First-principles data

According to MACE-MPA-0 (machine-learned potential), HfCu4Au (F-43m) has a compression modulus of 152 GPa.
At the HSE06+D3(BJ) level, ordered AuBr0.5I0.5 (P-42_1m) (at 1 GPa) (remark: doubtful: the k-points may have missed a band edge, or a crossing of bands) shows a calculated band gap of 2.4 eV.
At the N12 level, CaGeRh3Si (P-6m2) shows a formation energy from the elements of -0.8 eV atom⁻¹.
According to HSE06, IrZn2 (P-62m) has a calculated band gap of 0.0 eV. As measured, IrZn2 (phase not stated) has a band gap of 0 eV (a metal, no gap).